First-principles data

At the r2SCAN level, monoclinic TiZr3Pb4O12 [Cm] shows a largest ω_LO among the polar modes of 779 1/cm.
According to r2SCAN+U and HSE06, CdV2(P2O7)2 [P-1] has a largest ω_LO among the polar modes of 1311 1/cm.
At the r2SCAN level, tetragonal NbLaNaKO5 [P4/nmm] shows a largest ω_LO among the polar modes of 856 1/cm.
According to r2SCAN+U and HSE06, Co3MnS4 [P-43m] has a largest ω_LO among the polar modes of 360 1/cm.
According to r2SCAN+U and HSE06, CaCu3Fe2Sb2O12 [Pn-3] has a largest ω_LO among the polar modes of 728 1/cm.
According to r2SCAN+U and HSE06, hexagonal CoSr3N3 [P6_3/m] has a largest ω_LO among the polar modes of 655 1/cm.
According to r2SCAN, monoclinic KSH [P2_1/m] has a largest ω_LO among the polar modes of 2647 1/cm.
At the r2SCAN and r2SCAN+rVV10 level, CsPrS2 [R-3m] shows a largest ω_LO among the polar modes of 280 1/cm.